First-principles data

KAsO2 in Pbcm, temperature: 300 / Boltzmann equation in r2SCAN / r2SCAN direction-averaged lattice thermal conductivity κL at 300 K: 2.54 W m⁻¹ K⁻¹ / lattice thermal conductivity along the least conductive direction at 300 K (BTE, r2SCAN): 0.83 W m⁻¹ K⁻¹ / ratio of κL in the most conductive direction to that in the least conductive at 300 K (Boltzmann transport, r²SCAN): 6.32 / mean ratio of phonon line width to phonon frequency at 300 K (DFT-BTE, r2SCAN): 4.8 % / off-diagonal fraction κOD/κL at 300 K (BTE, r2SCAN): 12 %